Calculated properties

tetragonal Bi2OSe2 [P4/nmm], carriers: holes
functional: PBEsol, with HSE06's band energies
full-matrix-element hole mobility along the axis where it is largest: 210 cm² V⁻¹ s⁻¹
ab-plane hole mobility μh for tetragonal, trigonal or hexagonal symmetry: 210 cm² V⁻¹ s⁻¹
hole mobility μh along the tetragonal, trigonal or hexagonal c axis: 2 cm² V⁻¹ s⁻¹
weighted hole mobility μw,h: 220 cm² V⁻¹ s⁻¹
momentum scattering time of holes: 26 fs
thermopower magnitude at a hole density of 10¹⁸ cm⁻³ from the same model: 500 μV K⁻¹

rhombohedral SnBi8Se [R-3m]
functional: r2SCAN+rVV10
average volume per atom: 32.2 Å³/atom

orthorhombic CsInBiSb3 [Pnma]
functional: r2SCAN+rVV10
shear modulus: 13 GPa
Young's modulus: 34 GPa

CrB4O6N [P63/m]
functional: r2SCAN+U
shear modulus: 89 GPa
Young's modulus: 226 GPa

cubic CdMnFe4O8 [F-43m], temperature: 300, grain: 50, mass of: Cd, mass: 65.4
functional: Boltzmann equation in r2SCAN+U, with Cd's mass set to 65.4
remark: without scattering by spins
b-axis lattice thermal conductivity κl at T = 300 K from Boltzmann transport theory in r2SCAN+U, with one element assigned a different mass: 11.81 W m⁻¹ K⁻¹
κL along c at 300 K (r2SCAN+U BTE, modified mass for one element): 11.81 W m⁻¹ K⁻¹
mean LTC at 300 K and 50 nm grain size from BTE calculations in r2SCAN with a Hubbard U correction after changing one element's atomic mass: 4.66 W m⁻¹ K⁻¹

Hf2(CN2)N2 [P-3m1]
functional: DD-r2SCANH with spin-orbit coupling
smallest vertical gap relative to the band gap Eg, both from DD-r2SCANH: 0.32 eV

tetragonal RbBa2GeO4F [I4/mcm]
functional: r2SCAN
average volume per atom: 17.7 Å³/atom

trigonal Mg5ZnSb2As2 [P3m1], temperature: 300, bands: hse06, carriers: electrons, doping: 19
functional: strained cells' levels (r2SCAN, without spin-orbit coupling)
deformation potential Ξ of the conduction band: 2.1 eV

NaNbO2 [P63/mmc]
functional: HSE06
computed bandgap energy: 2.28 eV

hexagonal HoHg3 [P63/mmc]
functional: PBEsol
energy to promote an f electron to empty band states (Hubbard-I limit): 5.9 eV

Cs2Cu2GeSe4 [Ibam]
functional: HSE06
formation energy per atom: -0.76 eV atom⁻¹

monoclinic Zn5Ga12O2N14 [Pm], (410) surface
functional: r2SCAN
E_surf: 1.60 J/m2

Sc12C5S7 [P2/m]
functional: r2SCAN
shear modulus: 94 GPa
Young's modulus: 226 GPa

tetragonal Ti8Si [I4/mmm]
functional: r2SCAN
second-highest principal plasma energy divided by the highest: 0.94
solar absorptance of a flat surface: 39 %
visible light transmittance of a film 200 nm thick: 0.00 %
quasi-static Q_LSPR (−ε1/ε2) at 555 nm: 0.00
R(555 nm): 51 %
reflectivity difference ΔR between polarisations at λ = 555 nm: 4 points

rhombohedral ZrNBr (zirconium nitride bromide) [R-3m]
functional: Meep, on r2SCAN with the gap of HSE06
wire-grid polarisation extinction ratio for 193 nm light: 39.2 dB
wire-grid transmittance T at λ = 193 nm: 19 %

rhombohedral NiCr2GeO6 [R3], temperature: 300
functional: r2SCAN+U
relative weight of four-phonon processes in the scattering of heat-conducting phonons at 300 K (r2SCAN+U Boltzmann transport): 2.1 %
thermal-conductivity-weighted median phonon mean free path Λ50 at 300 K (Boltzmann transport, r2SCAN with Hubbard U): 92.2 nm